DFT results

Compound; Symmetry; Method; Spin splitting at the bottom of the conduction band with the HSE06 hybrid functional [meV]; HSE06 k-linear spin-splitting coefficient at the CBM [eV Å]; Relative weight of the Rashba component in the HSE06 conduction-band-edge spin texture [%]; Uniaxial spin fraction at the CB edge (HSE06) [%]; Overall proportion of CBM spin polarization along one axis from HSE06 [%]; ΔE_valley (VBM, HSE06) [meV]
orthorhombic CdGa₄Sb₄Se; Imm2; HSE06 with spin-orbit coupling; 10; 1.14; 87; 83; 83; 0.000